{"compound": "palladium platinum germanide (Pd₂Pt₄Ge₃)", "space_group": "Amm2, No. 38", "method": "LDA", "cell length a [angstrom]": 3.472, "lattice constant b [angstrom]": 11.56, "length of lattice vector c [angstrom]": 6.588, "density ρ [g/cc]": 15.21, "nearest-neighbor distance averaged over all atoms [angstrom]": 2.480, "minimum atomic pair distance r_min [angstrom]": 2.424}
{"compound": "Sn3Si3CGe5", "space_group": "P3m1", "system": "Sb substituting for Ge (site 3 of 5), 1 in 15", "method": "PBEsol", "substitutional energy [eV]": 0.9}